Calculated properties

Within r2SCAN, Cl at the coincidence interface of Cu(111) with W(110) (one solute atom per 1.11 nm², matched at 10:8 surface cells, rotated by 5.3°, W strained by -0.3% and -2.3%) (remark: not checked against measurements; an idealized interface, with no sites tried inside the W; the conductor would break within itself first) is found to have a free-surface segregation energy from a substitutional site in bulk Cu (negative if bound) (solute on the W fracture surface) of -4.49 eV.
Within HSE06 on r2SCAN geometries, an extra Rh atom in amorphous HfAl2O5 (charge 0, mean over cells' lowest sites) (remark: not checked against measurements; a learned potential made the glass; the glass settled further in some cells) is found to have a solution energy (against a free Rh atom) of -2.00 eV.
Within r2SCAN+rVV10, the reaction O-TiI3* + H2O → O-TiI2(OH)* + HI (co-reactant's ligand exchange; following O-H* + TiI4 → O-TiI3* + HI; the grafted Ti is bonded to one O and one OH of the surface) on hydroxylated anatase TiO2(001), with 4.7 terminal OH per nm² (1.28 nm² cell) (remark: the saddle covers only part of the step) is found to have a zero-point correction to the activation barrier (from the adsorbed state) of -0.03 eV and a zero-point correction to the transition-state energy (relative to the separated reactants) of 0.08 eV.
A surface Hf atom (bonded to 6 O, and to Cl of the adsorbate; 1.5 Å below the adsorbate-free surface's top heavy atom; one of 2 alike) beside reacted WCl6 (split into Cl5W (on Hf and O) and Cl (on Hf)) on surface-hydroxylated m-HfO2(-111) (2.3 OH_t and 2.3 OH_br per nm²) (coverage 0.76 per nm²) was studied in PBEsol ΔSCF on r2SCAN+rVV10 geometries (remark: its lab check passed, but had no case like this; its calibration, in a metal, may not carry over; other products may be lower; less sure for a transition metal in a compound), where its core-level Hf 4f7/2 binding energy (from the vacuum level of the adsorbate-free surface, calibrated to one measured line) equals 21.03 eV.
Within r2SCAN, an O atom (bonded to 1 In, 1 Ga and 1 Zn; 2.89 Å from the defect) at an O vacancy (charge 0; the missing O was bonded to 2 Ga and 1 Zn; nearest metals Zn at 1.3 Å, Ga at 1.5 Å, Ga at 2.9 Å, Ga at 3.2 Å and Ga at 3.3 Å) in amorphous phase of In-Ga-Zn-O with 1:4:1 cation stoichiometry (remark: not checked against measurements; a learned potential made the glass; with the core hole its sign may differ) is found to have an initial-state O 1s binding-energy shift (relative to its element's mean in the defect-free film) of -0.07 eV and an initial-state O 1s binding-energy shift (relative to the same atom without the defect) of 0.01 eV.
O_C in diamond (C) (net spin 0 μB at charge 0 and 1 μB at charge -1) was studied in DD-r2SCAN (remark: the spin is unsure; may be a broken-symmetry spin state; such values missed their lab check), where its relaxation energy (charge 0, from the geometry of charge -1) equals 0.23 eV, its Huang Rhys factor (charge 0, from the geometry of charge -1) equals 3.3, its effective phonon energy (charge 0, along the 0/-1 configuration coordinate) equals 70 meV, its relaxation energy (charge -1, from the geometry of charge 0) equals 0.16 eV, its Huang Rhys factor (charge -1, from the geometry of charge 0) equals 2.6 and its effective phonon energy (charge -1, along the 0/-1 configuration coordinate) equals 62 meV.
Within HSE06, a regular Si-Si bond with added S near the interface of SiO2 on Si(001) (0.2 Å into the amorphous SiO2 from interface 2) (remark: one site in one model) is found to have a net spin moment (charge state +2) of 0.00 μB, a length of the S atom's shortest bond, to Si (charge state +2) of 2.246 Å and an intrinsic atomic orbital (IAO) charge of the S atom (charge state +2) of -0.19 e.
a Ga vacancy near the interface of Al2SiO5 on GaN(0001) (3.5 Å into the GaN from interface 1, the Ga face, (0001), of GaN against Al2SiO5) was studied in r2SCAN (remark: one site in one model; a metastable level in HSE06; includes a wider rearrangement of the stack; the same calculation in HSE06 missed its lab check), where its transition level above valence band of GaN (+1/0) equals 1.28 eV.
Within rev-vdW-DF2, the reaction HCHO* → CH2* + O* on Rh(111) precovered with 3.0 CH2CHCH2 per nm² (1.01 nm² cell) (remark: not checked against measurements) is found to have a reaction energy (each species adsorbed separately) of -0.21 eV.
Within rev-vdW-DF2, solid Ca(C9H10BN6)2 (C9H10BN6 has SMILES c1cnn([BH-](n2cccn2)n2cccn2)c1) (molecular crystal, space group P21/c, 4 formula units per primitive cell, hypothetical packing copied from the Sr analogue) (remark: this method missed its lab check on differences between like compounds; melting and decomposition are ignored; this method overstates metal-organics' vapor pressures, on average over tenfold; this functional's sublimation energies depend on the pseudopotentials) is found to have a log10 of the vapor pressure in Pa (25 °C) of -6.9, a log10 of the vapor pressure in Pa (125 °C) of -0.3, a log10 of the vapor pressure in Pa (175 °C) of 1.9, a log10 of the vapor pressure in Pa (225 °C) of 3.6 and a sublimation temperature at a vapor pressure of 1 Torr of 455 K.
Within RPBE, a threefold-coordinated Ga atom with one dangling bond and three N neighbours, near the interface between HfO2 and GaN(0001) (0.7 Å into the GaN from interface 1, the Ga face, (0001), of GaN against HfO2, total charge 0, reaction: Ga• + H2O → Ga-OH + H) (remark: one path at one site in one model; the released atom ends up bonded, not free; a doubtful saddle; no saddle lies above both ends; not checked against measurements) is found to have an energy of the transition state relative to the neutral dangling bond alone and H2O in the gas of 1.16 eV.
a single N adatom on monolayer MoTe2 was studied in rev-vdW-DF2 (remark: the same calculation in r2SCAN+rVV10 missed its lab check on barriers; the adatom is metastable, as it's lower once it enters or rearranges the surface; it may sink or react before it hops; the saddle lies beneath the surface), where its hopping diffusion barrier in the easiest direction equals 1.300 eV.
Within r2SCAN+rVV10, the band of the Si-O stretch of OH bonded to Si (mixed with the motion of the slab's own bonds; 2 modes per cell) at the reacting site before the step O-HfCl3* + iPrOH → O-HfCl2(OiPr)* + HCl (earlier: HfCl4 binds at O-H and loses Cl as HCl) on hydroxylated (101) face of α-cristobalite SiO2 with 4.9 OH nm⁻² present as single silanols (1.6 nm² cell) is found to have a mean length of the stretching bonds of 1.615 Å, a Cartesian force constant between the bond's two atoms (along the bond) of 28.7 eV/Å² and a share of the named motion in the band of 70 %.
Mo_i in MgZnO2 in Pmc2_1, #26 (an ordered alloy) was studied in HSE06 (remark: the guest may have taken a host atom's site; this charge state isn't settled), where its distance from the Mo atom to its nearest neighbour, O (charge +4) equals 1.80 Å.
The reaction N-H* + Ge(OEt)4 → N-Ge(OEt)3* + EtOH (first ligand exchange) on (0001) surface of β-Si3N4 covered with NH2 (6.0 nm⁻²) and NH (6.0 nm⁻²) (1.50 nm² cell) was studied in r2SCAN+rVV10 (remark: not checked against measurements), where its adsorption energy before reaction (negative if bound) equals -1.00 eV, its reaction energy (from the separated reactants to the separated products) equals -0.45 eV, its reaction energy (from the separated reactants to the separated products, at the best site found) equals -0.53 eV, its reaction energy (from the separated reactants to the adsorbed products, before desorption) equals -0.88 eV and its desorption energy of the gaseous product equals 0.42 eV.
N dopant on the Ge lattice site at the Shockley partial with 90° between its line and Burgers vector in Ge in Fd-3m, #227 (Burgers vector 1/6⟨112⟩, line along ⟨110⟩, glide plane (111), core structure: glide set, with the double-period reconstruction, one defect per 16.1 Å of line) was studied in r2SCAN (remark: not checked against measurements), where its transition level above the bulk valence band (+1/0, in the bulk) equals 0.11 eV and its transition level above the bulk valence band (0/-1, in the bulk) equals 0.22 eV.
an intermediate of the gas-phase ligand exchange MoO2F2 + Al(N(CH3)2)3 → MoO2(N(CH3)2)F + Al(N(CH3)2)2F (singlet, with both the old and the new bonds) was studied in PBE0-D3(BJ)//ωB97X-D3(BJ) (remark: not checked against measurements), where its enthalpy at 298 K relative to the separated reactants equals -176.5 kJ/mol.
The etch reaction InF3(s) + 2 THF(g) → InF3(THF)2(g) of bulk solid InF3 in R-3c was studied in rev-vdW-DF2//r2SCAN+rVV10 (remark: only r2SCAN+rVV10 has a lab check's verdict), where its overall reaction energy per atom removed equals 0.86 eV.
Within rev-vdW-DF2, interstitial S in the subsurface of Al/Rh-terminated RhAl(110) (1.3 S atoms/nm², most stable site 2.15 to 4.3 Å deep) (remark: this method missed its lab check on pure metals; metastable, as a structure with a displaced host atom lies lower) is found to have an absorption energy (S taken from gaseous H2S minus H2, negative if exothermic) of 4.54 eV and an energy relative to S on the surface of 6.11 eV.
Within HSE06 on r2SCAN geometries, an O atom (bonded to 3 In at 2.00 to 2.22 Å) in amorphous In-Ga-O with In:Ga = 3:1 (defect-free, quenched sample 5) (remark: such values missed their lab check; a learned potential made the glass) is found to have a quadrupole coupling C_Q of ¹⁷O of 5.30 MHz.
Within G0W0@r2SCAN + r2SCAN relaxation energies, Br on N's site in GaAl7N8 in Cm (an ordered alloy, on the 4b site with 3 Al + 1 Ga neighbours at a mean 1.90 Å) (remark: the host's gap may be too narrow; not converged with the cell's size; not checked against measurements) is found to have a transition level above valence band (+2/+1) of 4.60 eV and a transition level above valence band (+1/0) of 4.79 eV.
Within HSE06 on r2SCAN+rVV10 geometries, monoclinic (P21/c) HfO2 with Y on 6.25% of the cation sites and compensating vacancies on 1.56% of the O sites (clamped to the polar phase's (001) plane at -2% biaxial strain, in its own lowest orientation, one quasi-random Hf30Y2O63 cell) (remark: not checked against measurements) is found to have a highest filled level relative to the polar Pca21 film's (aligned at the anions) of -0.12 eV and a lowest empty level relative to the polar Pca21 film's (aligned at the anions) of 0.10 eV.
Within r2SCAN+rVV10 on rescaled r2SCAN geometries, the V_Al–N complex in Ni3Al in Pm-3m, #221 (N next to 5 Ni, one Ni atom moved from its own site to a site of Al, including the vacancy's formation, N taken from N2 gas, removed Al referred to the pure element) (remark: not checked against measurements; run without spin, though r2SCAN would give the crystal moments) is found to have a solution energy (without zero-point energy) of 3.15 eV and a solution energy (with zero-point energy from r2SCAN) of 3.18 eV.
the aqueous Si(OH)3-OSi(OSiH3)3 + H3PO4 reaction (Si–O cleavage, SiO2 cluster model) (3 further explicit waters, etchant at 1 mol/L, associative path) was studied in PBE0-D3(BJ)/SMD//B3LYP-D4 (remark: this method missed its lab check), where its Gibbs energy of the product complex relative to the separated reactants (25 °C) equals 28.4 kJ/mol.
The (N_O–Mg_Zr) defect complex in monoclinic ZrO2 (in its lowest form at each charge) was studied in DD-r2SCAN (remark: its two charges lie on unlike sites or axes; not checked against measurements), where its transition level above valence band (+1/0) equals 2.55 eV, its pressure coefficient of the transition level's height above the valence band (+1/0) equals -5 meV/GPa and its pressure coefficient of the transition level's depth below the conduction band (+1/0) equals 6 meV/GPa.
Within PBE0-D3(BJ)//ωB97X-D3(BJ), the gas-phase dissociation AlMe2(NC4H8) → AlMe2 + NC4H8 (ligand: pyrrolidino) (remark: not checked against measurements) is found to have a bond dissociation energy at 0 K of 3.80 eV.
Within HSE06, the (H_i–Hf_Al) defect complex in wurtzite AlN (charge +1, spin 1/2, about Cs symmetry, nucleus: Al with 4 N at 1.88 to 1.90 Å, 3.63 Å from the atom with the most spin) (remark: this charge is never the stable one; the isotropic part lacks core polarization) is found to have an isotropic ²⁷Al hyperfine coupling a of 7.94 MHz and an axial ²⁷Al hyperfine coupling b (A∥ = a + 2b) of 0.81 MHz.
Within rev-vdW-DF2, monolayer boron phosphide on a polar monolayer of α-In2Se3-type Ga2Se3 (2×2 on √3×√3 cells, rotated by 30°, the polar layer strained to fit, the polar layer's dipole towards boron phosphide, which lies on its fourfold side) (remark: not checked against measurements; sensitive to the choice of valence shells) is found to have an interlayer binding energy of 15.57 meV/Å² and an interlayer spacing between the facing atomic planes of 3.630 Å.
one additional C atom incorporated in an amorphous Ta50Si20N30 matrix (mean over cells, without zero-point energy) was studied in PBEsol on rescaled r2SCAN geometries (remark: not checked against measurements; a cell of the glass isn't fully settled; a most stable site has a host atom moved to another place, and a lower one may have been missed; a learned potential made the glass), where its solution energy at the most stable site (per atom, from diamond) equals -0.51 eV.
SiH2I2(ads) on NiSi2(111) (Si-term., 7.8 CO/nm² preadsorbed) (1.15 nm² cell) was studied in rev-vdW-DF2 (remark: the surface itself rearranges; the layer rearranges into a lower form than its reference; the layer has a lower arrangement that the search missed; the layer is metastable), where its net Bader charge on the adsorbate equals 0.07 e, its work function change on adsorption equals -0.16 eV and its highest harmonic wavenumber of the adsorbate equals 2188 cm-1.
aqueous [Cr(C2H5O7P2)(OH)(H2O)3]⁻ (octahedral, quartet, ligand bound by 2 phosphoryl O, protonated at alcohol O and phosphoryl O; ligand, in any protonation state: 1-hydroxyethane-1,1-diphosphonate) was studied in ωB97M-V/SMD//B3LYP-D4 with no outer waters, where its HOMO energy equals -9.651 eV, its LUMO energy (may be a diffuse state) equals 0.563 eV, its continuum solvation energy equals -508.6 kJ/mol and its dipole moment (about the center of mass) equals 27.41 D.
Within RPBE, Al at the coincidence interface of Mo(110) with N-terminated WC-type TaN(0001) (one solute atom per 1.05 nm², matched at 15:14 surface cells, rotated by 0.4°, TaN strained by 1.4% and -0.7%) (remark: the same calculation in r2SCAN missed its lab check; an idealized interface, with no sites tried inside the TaN; the fracture surfaces are metastable) is found to have a Rice-Wang change in the work of separation per solute atom (negative if embrittling) (solute on the Mo fracture surface) of -0.85 eV.